Simulation summary

| crystal | space group | case | functional | remark | ideal work of separation to form two relaxed surfaces [J/m^2] |
|---|---|---|---|---|---|
| copper (Cu) | Fm3̄m | cleavage fracture along a (111) sheet of H_i defects, Γ_H = 6.03 nm⁻² (1 per 3 primitive 2D cells), cell charge q = 0, cleaved between atomic planes spaced by 2.06 Å | PBEsol on rescaled r²SCAN geometries | not checked against measurements | 2.65 |